Within r2SCAN+rVV10, monoclinic Ag8Hg3Ge4OsTe8S8 (C2, #5) is found to have a ρ_calc of 6.36 g/cc, an E_hull (compound itself excluded from the hull) of 131 meV/atom, a crystal binding energy relative to isolated atoms of 3.13 eV/atom and a DOS(E_F) of 0.18 per eV per atom.
Within r²SCAN, tetragonal Ti2TaMo2 (I4/mmm, #139) is found to have a ρ_calc of 9.40 g/cc, an E_hull (compound itself excluded from the hull) of 53 meV/atom, a crystal binding energy relative to isolated atoms of 5.80 eV/atom and a DOS(E_F) of 1.01 per eV per atom.
YWN2 (C2/m) was studied in r²SCAN, where its ρ_calc equals 10.59 g/cc, its crystal binding energy relative to isolated atoms equals 6.46 eV/atom and its DOS(E_F) equals 0.15 per eV per atom.
Within r2SCAN+U+rVV10, rhombohedral CrCl3 is found to have a ρ_calc of 2.96 g/cc and an E_hull (compound itself excluded from the hull) of -293 meV/atom. Measurements on CrCl3 (phase not stated) find a density of 2.8 g/cm³.
tetragonal SrMnSbF (P4/nmm, #129) was studied in r2SCAN+rVV10, where its ρ_calc equals 5.42 g/cc, its E_hull (compound itself excluded from the hull) equals -54 meV/atom and its crystal binding energy relative to isolated atoms equals 4.35 eV/atom.
orthorhombic Hf3PtN (Cmcm, #63) was studied in r²SCAN, where its ρ_calc equals 15.06 g/cc, its E_hull (compound itself excluded from the hull) equals -14 meV/atom, its crystal binding energy relative to isolated atoms equals 7.34 eV/atom and its DOS(E_F) equals 0.43 per eV per atom.
MgSb2O6 (P42/mnm) was studied in r²SCAN, where its ρ_calc equals 5.99 g/cc, its E_hull (compound itself excluded from the hull) equals -139 meV/atom and its crystal binding energy relative to isolated atoms equals 4.60 eV/atom. In the lab, it shows a density of 5.7 g/cm³ (bystromite).
monoclinic Zr40In10N20S (Cm, #8) (spin-paired calculation) was studied in r²SCAN, where its ρ_calc equals 7.20 g/cc, its crystal binding energy relative to isolated atoms equals 6.13 eV/atom and its DOS(E_F) equals 0.37 per eV per atom.
Within r²SCAN, TbMgNi (Cmcm) is found to have a ρ_calc of 6.35 g/cc, an E_hull (compound itself excluded from the hull) of -11 meV/atom and a DOS(E_F) of 0.64 per eV per atom.
Within r2SCAN+rVV10, triclinic In31HfTe16S32 (P1, #1) is found to have a ρ_calc of 4.56 g/cc, an E_hull (compound itself excluded from the hull) of 69 meV/atom and a crystal binding energy relative to isolated atoms of 3.46 eV/atom.
Within r²SCAN, tetragonal Mo5GeB2 (I4/mcm, #140) is found to have a ρ_calc of 9.27 g/cc, an E_hull (compound itself excluded from the hull) of 27 meV/atom, a crystal binding energy relative to isolated atoms of 5.87 eV/atom and a DOS(E_F) of 0.60 per eV per atom.
Within r²SCAN, orthorhombic YNi4As (Cmmm, #65) is found to have a ρ_calc of 8.05 g/cc, an E_hull (compound itself excluded from the hull) of 110 meV/atom, a crystal binding energy relative to isolated atoms of 4.76 eV/atom and a DOS(E_F) of 0.68 per eV per atom.
Within rev-vdW-DF2, orthorhombic InSbSe3 (Cmc21, #36) is found to have a ρ_calc of 5.84 g/cc and an E_hull (compound itself excluded from the hull) of 8 meV/atom. Experimentally, InSbSe3 (α, orthorhombic) has a density of 6.07 g/cm³.
Within r²SCAN, Li2Sn2Se3 (P-1) is found to have a ρ_calc of 4.22 g/cc and an E_hull (compound itself excluded from the hull) of 66 meV/atom.
Within r²SCAN, rhombohedral PtGe64 (R-3m, #166) is found to have a ρ_calc of 5.43 g/cc, an E_hull (compound itself excluded from the hull) of 40 meV/atom, a crystal binding energy relative to isolated atoms of 3.88 eV/atom and a DOS(E_F) of 0.01 per eV per atom.
Pb4SeBr6 (Cm) was studied in r2SCAN+rVV10, where its ρ_calc equals 6.82 g/cc, its E_hull (compound itself excluded from the hull) equals 23 meV/atom and its crystal binding energy relative to isolated atoms equals 3.14 eV/atom. In the lab, Pb4SeBr6 (orthorhombic, Imm2) shows a density of 6.886 g/cm³ (X-ray density).
Within r2SCAN+U, triclinic Na32Mn7TaO32 (P1, #1) is found to have a ρ_calc of 3.10 g/cc and an E_hull (compound itself excluded from the hull) of 37 meV/atom.
Within r²SCAN, cubic Sr3InO (Pm-3m, #221) is found to have a ρ_calc of 4.64 g/cc, an E_hull (compound itself excluded from the hull) of -13 meV/atom, a crystal binding energy relative to isolated atoms of 3.59 eV/atom and a DOS(E_F) of 0.36 per eV per atom.
Within r²SCAN, hexagonal Mn3Fe2Si3 (P63/mcm, #193) is found to have a ρ_calc of 6.15 g/cc, an E_hull (compound itself excluded from the hull) of -14 meV/atom, a crystal binding energy relative to isolated atoms of 4.49 eV/atom and a DOS(E_F) of 0.39 per eV per atom.
Within r²SCAN, monoclinic Cu2HgSiSeS3 (Cm, #8) is found to have a ρ_calc of 5.51 g/cc, an E_hull (compound itself excluded from the hull) of 30 meV/atom and a crystal binding energy relative to isolated atoms of 3.49 eV/atom.
Mg15RuSi16O48 (Cm) was studied in r²SCAN, where its ρ_calc equals 4.25 g/cc, its E_hull (compound itself excluded from the hull) equals 275 meV/atom and its crystal binding energy relative to isolated atoms equals 5.78 eV/atom.
monoclinic Al3AsTe3 (Cm, #8) was studied in r2SCAN+rVV10, where its ρ_calc equals 4.46 g/cc, its E_hull (compound itself excluded from the hull) equals 23 meV/atom and its crystal binding energy relative to isolated atoms equals 3.64 eV/atom.
Within r²SCAN, tetragonal MgHgSn2P4 (I-4, #82) is found to have a ρ_calc of 4.83 g/cc, an E_hull (compound itself excluded from the hull) of 36 meV/atom and a crystal binding energy relative to isolated atoms of 2.99 eV/atom.
tetragonal Sr8Bi5I (I-4, #82) was studied in r²SCAN, where its ρ_calc equals 5.86 g/cc, its E_hull (compound itself excluded from the hull) equals -21 meV/atom and its crystal binding energy relative to isolated atoms equals 3.17 eV/atom.
monoclinic Cs2Th3Te6 (C2/m, #12) was studied in PBEsol, where its ρ_calc equals 6.26 g/cc, its E_hull (compound itself excluded from the hull) equals 62 meV/atom and its DOS(E_F) equals 0.62 per eV per atom.
L21 Ru2TiGe was studied in r²SCAN, where its ρ_calc equals 9.73 g/cc, its E_hull (compound itself excluded from the hull) equals -208 meV/atom and its crystal binding energy relative to isolated atoms equals 6.05 eV/atom.
monoclinic Hf2S3 (C2/m, #12) was studied in r²SCAN, where its ρ_calc equals 7.62 g/cc, its E_hull (compound itself excluded from the hull) equals 4 meV/atom, its crystal binding energy relative to isolated atoms equals 6.10 eV/atom and its DOS(E_F) equals 0.40 per eV per atom.
orthorhombic ZnGaSnSb3 (Imm2, #44) was studied in r2SCAN+rVV10, where its ρ_calc equals 5.66 g/cc, its E_hull (compound itself excluded from the hull) equals 32 meV/atom, its crystal binding energy relative to isolated atoms equals 2.85 eV/atom and its DOS(E_F) equals 0.00 per eV per atom.
cubic LiRh2Al (Fm-3m, #225) was studied in r²SCAN, where its ρ_calc equals 7.87 g/cc, its E_hull (compound itself excluded from the hull) equals 29 meV/atom, its crystal binding energy relative to isolated atoms equals 4.70 eV/atom and its DOS(E_F) equals 0.49 per eV per atom.
Within r²SCAN, tetragonal Zr3O4Te2 (I4/mmm, #139) is found to have a ρ_calc of 6.29 g/cc, an E_hull (compound itself excluded from the hull) of 44 meV/atom and a crystal binding energy relative to isolated atoms of 6.46 eV/atom.
orthorhombic SrAg (Pnma, #62) was studied in r²SCAN, where its ρ_calc equals 5.14 g/cc, its E_hull (compound itself excluded from the hull) equals -34 meV/atom, its crystal binding energy relative to isolated atoms equals 2.62 eV/atom and its DOS(E_F) equals 0.57 per eV per atom. Experimentally, SrAg (orthorhombic, Pnma) has a density of 5.13 g/cm³ (X-ray diffraction).
Within r2SCAN+rVV10, orthorhombic AgCdAlTe3 (C2221, #20) is found to have a ρ_calc of 5.52 g/cc, an E_hull (compound itself excluded from the hull) of 4 meV/atom and a crystal binding energy relative to isolated atoms of 3.06 eV/atom.